| compound | space group | system | method | remark | result |
|---|---|---|---|---|---|
| monoclinic K2HgTe2 (010) surface | C2/m, no. 12 | 10.6 Å slab | PBEsol+D3 | - | electron affinity (EA) 3.0 eV |
| tetragonal Zr3Ti2Ag | P4/mmm, no. 123 | - | r²SCAN | - | electronic density of states near the Fermi level (within about 0.2 eV) 1.104 states/eV per atom |
| Y5AgIn4 | P4/mmm | Cd substituting for In (14-fold site), 1 in 16 | r²SCAN | - | energy of substitution 0.4 eV |
| monoclinic RuCoNi (100) surface | C2/m, no. 12 | 5.2 Å slab | r²SCAN | - | total magnetic moment per atom 1.1 μ_B/atom |
| MoRu7 | P-6m2 | (11-20) surface, 6.8 Å film | MVS | - | vacuum work function 4.3 eV |
| rhombohedral Ba2Pd6SiP | R-3m, no. 166 | neutral point defect C_i, supercell size: 30 atoms, reference: pure elements | r²SCAN | - | defect formation energy 2.0 eV |
| monoclinic PdPtIn2F12 | C2/m, no. 12 | - | SG4 | doubtful: it includes the strain energy of another functional's geometry | mixing energy relative to PtInF6 and PdInF6 in the C2/m structure -18.79 meV per atom |
| tetragonal LaPd4AlIn | I-4m2, no. 119 | - | LDA (VWN) | - | electronic density of states near the Fermi level (within about 0.4 eV) 0.438 states/eV per atom |
| NbPd3Zn2 | P4/mmm | - | r²SCAN | - | ΔH_f -0.5 eV per atom |
| Zr2TiS3Se3 | - | point defect Sn_Zr (next to 3 S and 3 Se) in a sheet, 1-in-6 replacement | r²SCAN | - | ionization energy 6.1 eV |
| CaMgIn | Pnma | neutral Ca vacancy, 24-atom cell | r²SCAN | - | mean outward displacement of first-shell atoms from the defect site -0.009 Å; maximum displacement of a host atom from its unrelaxed position 0.148 Å |
| rhombohedral Pt4CuSe8 | R-3m, no. 166 | neutral point defect Pt_i, 26-site supercell | r²SCAN | - | maximum displacement of a host atom from its unrelaxed position 0.432 Å |
| monoclinic Hf8CN7 | P2/m, no. 10 | neutral point defect N_i, 32-site supercell | r²SCAN | - | electronic density of states near the Fermi level (within about 0.4 eV) 0.209 states/eV per atom |
| cubic ScZrRuIr | F-43m, no. 216 | point defect Nb_Sc, 1-in-8 replacement | HSE | - | energy of substitution 2.1 eV |
| cubic TaIr7 | Fm-3m, no. 225 | neutral point defect Ta_Ir (next to 12 Ir), 32-atom cell, Ta-rich growth conditions | HSE | doubtful: it includes the strain energy of another functional's geometry | defect formation energy -3.5 eV |
| tetragonal Ti3FeRh2 (110) surface | P4/mmm, no. 123 | 8.2 Å slab | MACE-MPA-0 (machine-learned potential) | - | surface energy 1.9 J/m2 |
| tetragonal Mg3Zn3B2N6 | I4mm, no. 107 | - | GGA-PBEsol | - | reflectance (589 nm) 19.45 %; optical constant n at 589 nm 2.570; Im(ñ) at 589 nm 0.134; optical constant n at 193 nm 2.384; Im(ñ) at 193 nm 1.274 |
| hexagonal Sc3Rh2In3 (10-10) surface | P-62m, no. 189 | 6.4 Å slab | HISS | doubtful: it includes the strain energy of another functional's geometry | surface energy 1.6 J/m2 |
| cubic V6RhNi | Pm-3, no. 200 | - | r²SCAN | - | B_0 223 GPa |
| hexagonal TiNi6Ge6 (10-11) surface | P6/mmm, no. 191 | 11.3 Å slab | GGA-PBEsol | - | total magnetic moment per atom 0.0 μ_B/atom |
| hexagonal Nb3S4 | P63/m, no. 176 | point defect C_S (6-fold site), 1-in-16 replacement | GGA-PBEsol | - | energy of substitution 2.3 eV |
| orthorhombic NiB | Cmcm, no. 63 | point defect O_B, 8.33% O-doped | rMS-RPBEl | - | electronic density of states near the Fermi level (within about 0.4 eV) 0.366 states/eV per atom |
| tetragonal ZrInSn2 (110) surface | P4/mmm, no. 123 | 5.5 Å slab | r²SCAN | doubtful | electronic density of states near the Fermi level (within about 0.2 eV) 0.745 states/eV per atom |
| monoclinic LaAuO3 | P21/m, no. 11 | point defect Co_Au, 1-in-6 replacement | r²SCAN+rVV10 | doubtful: it includes the strain energy of another functional's geometry | energy of substitution -1.8 eV |
| monoclinic FePtNi (001) surface | C2, no. 5 | 10.6 Å slab | HSE | doubtful: the run may have ended in a false, metastable or unconverged electronic or spin state | electronic density of states near the Fermi level (within about 0.2 eV) 0.309 states/eV per atom; near-E_F spin polarization -16.10 %; highest spin magnetic moment among all atomic sites 3.521 μ_B |
| HfZrTi2Al3 | Amm2 | - | MACE-MPA-0 (machine-learned potential) | - | volume 18 A^3/atom |
| Pd2PtGe2 | Cmc21 | - | r²SCAN | - | cell length a 3.791 Å; b lattice parameter 13.65 Å; unit-cell parameter c 6.132 Å; D_calc 11.58 g cm⁻³; mean distance to the closest neighbouring atom 2.529 Å; smallest interatomic separation 2.511 Å |
| SrPt2CuSi2 | - | (10-10) film, ≈11-Å-thick layer with the outermost Pt substituted by Pd, indices in the ordered crystal's lattice basis | GGA-PBEsol | doubtful | electronic density of states near the Fermi level (within about 0.2 eV) 0.359 states/eV per atom |
| tetragonal Sr2SnSb2 | P4/mbm, no. 127 | - | MS-B86bl | doubtful: it includes the strain energy of another functional's geometry | ΔH_f -0.7 eV per atom |
| tetragonal Ru4IrNiAl4 (110) surface | P4mm, no. 99 | 6.2 Å slab | HSE | - | electronic density of states near the Fermi level (within about 0.2 eV) 0.541 states/eV per atom |
| cubic MoMnIrSi | F-43m, no. 216 | - | r²SCAN | doubtful | cell length a 5.993 Å; D_calc 11.45 g cm⁻³; mean distance to the closest neighbouring atom 2.595 Å; smallest interatomic separation 2.595 Å |
| trigonal Hf2ZrSnSe8 | P3m1, no. 156 | point defect Al_Sn, 1-in-4 replacement | r²SCAN+rVV10 | doubtful: it includes the strain energy of another functional's geometry | energy of substitution -0.4 eV |